formula, space group, case, theory, combined contribution of all nitrogen atoms to the net spin magnetisation [electrons], combined contribution of all silicon atoms to the net spin magnetisation [electrons]
beta-Si3N4, P63/m, "Si on N's site, charge +2, spin 1/2, on the N site with 3 Si at a mean 1.73 Å, about C1 symmetry", r²SCAN on HSE06 geometries, 0.45, 0.55